First-principles data

When a copper atom occupying a silicon lattice site in 3C-SiC (F-43m, #216) (net spin 3 μB at charge 0 and 2 μB at charge -1) is calculated with DD-r2SCAN (remark: the spin is unsure; such values missed their lab check), the vertical emission energy for radiative electron capture at charge state 0 is 0.81 eV, the vertical absorption energy for exciting an electron from the defect at charge -1 to the conduction band is 1.35 eV, the vertical transition energy for radiative hole capture, initial charge state -1 is 1.25 eV and the vertical valence-band-to-defect transition energy, initial charge 0 is 1.79 eV.
When a boron atom occupying a gallium lattice site in beta-Ga$_{2}$O$_{3}$ (on the 4i site with 4 O neighbours at a mean 1.85 Å) is calculated with DD-RSH-CAM, the emission FWHM at 300 K for electron capture in charge state +1 is 0.78 eV.
We ran HSE06 on r2SCAN geometries on an O atom (bonded to 1 In and 2 Zn; to 1 In and 3 Zn without the defect; 2.00 Å from the defect) at interstitial H (charge +1; as a hydroxyl; nearest metals Zn at 2.3 Å, Zn at 2.4 Å, Zn at 2.5 Å, Zn at 2.8 Å and In at 3.3 Å) in amorphous In-Zn oxide (In:Zn = 1:3) (remark: such values missed their lab check; a learned potential made the glass; includes a lasting rearrangement of the glass) and found that its ¹⁷O NMR quadrupolar coupling parameter C_Q is 3.99 MHz.
When Pd$_{2}$In (Pnma, #62) is calculated with RPBE (remark: not checked against measurements), the G/A (ballistic) across (001) is 0.635 ×10¹⁵ S/m², the G/A (ballistic) across (100) is 0.399 ×10¹⁵ S/m², the G/A (ballistic) across (010) is 0.570 ×10¹⁵ S/m², the G/A (ballistic) across (110) is 0.516 ×10¹⁵ S/m², the G/A (ballistic) across (101) is 0.466 ×10¹⁵ S/m² and the G/A (ballistic) across (011) is 0.622 ×10¹⁵ S/m².
When an O atom (bonded to 1 Ga and 3 Zn at 1.89 to 2.17 Å) in non-crystalline In–Ga–Zn oxide with [In]:[Ga]:[Zn] = 1:1:4 (defect-free, quenched sample 5) is calculated with HSE06 on r2SCAN geometries (remark: such values missed their lab check; a learned potential made the glass), the ¹⁷O NMR quadrupolar coupling parameter C_Q is 2.58 MHz.
We ran HSE06 ΔSCF on r2SCAN+rVV10 geometries on a surface Hf atom (bonded to 6 O, and to 2 F of the adsorbate; 0.8 Å below the adsorbate-free surface's top heavy atom) beside the adsorbed product of the step WF5* → WF4* + F* (earlier: WF6 dissociates at its bond to F) on bare (-111) surface of monoclinic HfO$_{2}$ (coverage 0.76 per nm²) (remark: its lab check passed, but had no case like this; its calibration, in a metal, may not carry over; the product may have lower forms; less sure for a transition metal in a compound) and found that its Hf 4f7/2 core-level binding energy (CLBE, from the surface's pre-adsorption vacuum level, aligned to one measured peak) is 22.05 eV.
We ran HSE06 on r2SCAN geometries on an O atom (bonded to 1 Ga and 2 Zn; 3.63 Å from the defect) at an O vacancy with one H 2.8 Å away (charge -1; as H on metal; the missing O was bonded to 3 In; the metals nearest to the vacant site are In at 1.9 Å, In at 2.0 Å, In at 2.5 Å, In at 3.1 Å and In at 3.2 Å) in non-crystalline In–Ga–Zn oxide with [In]:[Ga]:[Zn] = 4:2:3 (remark: such values missed their lab check; a learned potential made the glass; metals trap two of the electrons, and in HSE06 such forms are almost never as stable as charge +1) and found that its ¹⁷O NMR quadrupolar coupling parameter C_Q is 5.12 MHz.
When a Zn atom (bonded to 4 O; 2.67 Å from the defect) at an O vacancy holding two H (charge +2; as one H on metal and a hydroxyl; the missing O was bonded to 2 In and 1 Zn; nearest metals In at 1.8 Å, Zn at 2.5 Å, Zn at 2.7 Å, In at 2.8 Å and Zn at 3.2 Å) in non-crystalline In–Ga–Zn oxide with [In]:[Ga]:[Zn] = 2:1:2 is calculated with HSE06 on r2SCAN geometries (remark: such values missed their lab check; a learned potential made the glass; the structure isn't a minimum in HSE06; includes a lasting rearrangement of the glass), the ⁶⁷Zn C_Q is -19.2 MHz.
We ran r2SCAN with HSE06 band edges on a rhenium atom occupying a gallium lattice site in luzonite Ga$_{0.75}$Al$_{0.25}$As (P-43m, #215) (an ordered alloy) (remark: such peaks were too low in GaN) and found that its peak emission energy E$_{em}$ for electron capture at charge +1 (if radiative) is 1.12 eV.
We ran rev-vdW-DF2 on Ru(hfac)2(CO)2 adsorbed on Ru(0001) precovered with 23.9 B per nm² (1.59 nm² cell, hfac: hexafluoroacetylacetonate) (remark: the search may have missed a lower arrangement of the layer) and found that its shortest adsorbate-to-substrate C–B bond distance is 1.60 Å, its shortest adsorbate-to-substrate O–B bond distance is 1.44 Å, its longest Ru-C bond length in the adsorbate is 1.91 Å, its longest C-O bond length in the adsorbate is 1.33 Å, its longest Ru-O bond length in the adsorbate is 2.14 Å and its maximum C-C bond length within the adsorbate is 1.54 Å.
When Si$_{3}$H$_{8}$ adsorbed on the CH$_{3}$O-precovered Si-terminated TaSi$_{2}$(10-12) surface (7.9 CH$_{3}$O/nm²) (1.53 nm² cell) is calculated with optB88-vdW//rev-vdW-DF2 (remark: the same calculation in rev-vdW-DF2 missed its lab check on clean surfaces; the surface itself rearranges; the layer rearranges into a lower form than its reference; an adsorbed state may be short-lived; it may split as it lands; the layer has a lower arrangement that the search missed; the search may have missed a lower arrangement of the layer; may include a further rebuilding of the surface; the clean surface was searched harder than the layer; it binds differently on the clean surface), the ΔΔE_ads vs. clean surface (positive = weaker binding) is 0.48 eV.
When B on Si's site next to C on N's site in β-Si3N4 (P63/m) (on the N site with 3 Si neighbours at a mean 1.73 Å, net spin 1 μB at charge +1 and 0 μB at charge 0) is calculated with HISS, the mass-weighted displacement ΔQ between charge states +1 and 0 is 3.00 amu^½ Å and the largest shift in atomic position between the relaxed +1 and 0 charge states is 0.59 Å.
When a defect pair of an interstitial hydrogen atom and a substitutional silver dopant in Si (charge 0, spin 1, about C3v symmetry, nucleus: Si with 3 Si at 2.32 to 2.33 Å and 1 Ag at 2.44 Å, with the most spin, mean of 3 alike) is calculated with HSE (remark: not fully relaxed; the isotropic part lacks core polarization), the isotropic HFCC of ²⁹Si is -44.2 MHz and the ²⁹Si anisotropic hyperfine parameter b (with A∥ = a + 2b) is -19.0 MHz.
We ran r²SCAN on tantalum solute at the Σ7 CSL symmetric tilt boundary (321)[-111] in fcc rhodium (substituting on the most compressed Rh site, one solute atom per 0.81 nm²) (remark: this method missed its lab check) and found that its segregation energy from substitutional solution in bulk rhodium (negative when the solute is bound) is 0.05 eV.
We ran r2SCAN+rVV10 on rescaled rev-vdW-DF2 geometries on Rh_Ni in NiAl(100) (Al-terminated, site depth 4.3 Å) (remark: the same calculation in rev-vdW-DF2 missed its lab check on pure metals; the clean slab may be magnetic) and found that its substitution energy of Rh for Ni relative to solid Rh and ferromagnetic bulk Ni is -0.73 eV.
We ran B3LYP-D4/C-PCM on the first transition state in the aqueous cleavage of the Ti-N bond of TiF3-NHTi(OH)3 (a cluster model of the oxidised surface of a nitride of Ti) by HF with H3O⁺ (3 further explicit waters, etchant at 1 mol/L, its parts already together, a path on which the metal first binds the new group; at this point: Ti-F forms) and found that its internuclear distance of the scissile Ti–N bond to the leaving group is 2.140 Å, its imaginary frequency (absolute value) is 82 cm^-1, its Ti···F distance for the bond being formed is 2.945 Å and its entering group–reaction centre–leaving group angle is 94 degrees.